{"formula": "clean NiSi(010) surface (indexed in Pnma with b as the shortest axis)", "case": "surface Ni atom (bonded to 5 Si, and to In of the adsorbate; 0.1 Å below the adsorbate-free surface's top heavy atom) beside intact adsorbed InMe3, coverage 0.89 × 10¹⁴ cm⁻²", "xc": "r2SCAN+rVV10", "remark": "the thin slab distorts; the surface is metastable, as it has a lower form; partly dissociated, with a bond stretched by over 18%; at best metastable, as a reacted form is lower", "shortest Ni-Si bond distance [Å]": 2.27, "longest Ni–Si bond length [Å]": 2.61, "substrate–adsorbate bond distance d(Ni–In) [Å]": 2.67}